We ran r²SCAN on a neutral Al vacancy (next to 6 Al, 1 Ir and 6 Pd) in IrPd3Al4 (R3) (32-atom cell) and found that its average DOS within approximately ±0.4 eV of the Fermi level is 0.380 states/eV per atom.

We ran LDA on a neutral C interstitial in TiNi2Si2 (I4/mmm) (25-atom cell) and found that its average DOS within approximately ±0.4 eV of the Fermi level is 0.601 states/eV per atom.

When LaFeGe2 (P21/m, No. 11) is calculated with HSE06, the average DOS within approximately ±0.4 eV of the Fermi level is 0.363 states/eV per atom.

We ran LDA on the neutral H interstitial (H_i) in AuSb2F12 (P-1, No. 2) (periodic cell with 30 atoms) (remark: doubtful: the average over energy may be far from the value at the Fermi level itself, and can even change the other way) and found that its average DOS within approximately ±0.4 eV of the Fermi level is 0.241 states/eV per atom.

When Y8C3NSe4 (R-3m, No. 166) is calculated with v2-sregTM, the average DOS within approximately ±0.4 eV of the Fermi level is 0.169 states/eV per atom.

We ran HSE12s on a neutral Sn-on-Zn antisite defect (Sn_Zn) in BaSnZnSb2 (Cc, No. 9) (periodic cell with 30 atoms) and found that its average DOS within approximately ±0.4 eV of the Fermi level is 0.183 states/eV per atom.

We ran optB88-vdW on Ba8Pt3S (R-3m, No. 166) and found that its average DOS within approximately ±0.4 eV of the Fermi level is 0.687 states/eV per atom.

We ran PBEsol on Mg3Rh2NiIn3 (P-62m, No. 189) and found that its average DOS within approximately ±0.4 eV of the Fermi level is 0.455 states/eV per atom.

When substitutional Ge on the Al site (Ge_Al) (site 2 of 2) in Al2B3As3Sb2 (C2, No. 5) (site fraction 1/10) is calculated with HSE06, the average DOS within approximately ±0.4 eV of the Fermi level is 0.168 states/eV per atom.

When substitutional Sc on the La site (Sc_La) in orthorhombic La2CuO4 (site fraction 1/8) is calculated with BEEF-vdW, the average DOS within approximately ±0.4 eV of the Fermi level is 0.164 states/eV per atom.

When substitutional Al on the Ga site (Al_Ga) in Y4GaTeSe2 (P2/m, No. 10) (site fraction 1/4) is calculated with HISS, the average DOS within approximately ±0.4 eV of the Fermi level is 0.305 states/eV per atom.

We ran HSE06 on substitutional N on the O site (N_O) in AuBiOS (Cmme, No. 67) (x_N = 12.5%) and found that its average DOS within approximately ±0.4 eV of the Fermi level is 0.105 states/eV per atom.